Computed values

formula, space group, theory, remark, result
Mn₂AsCl, P3m1, MACE-MPA-0 (machine-learned potential), not the ground state, E_f -0.15 eV/atom
AgCuZn₂, P4/mmm, PBE, -, V/N 14.6 Å3/atom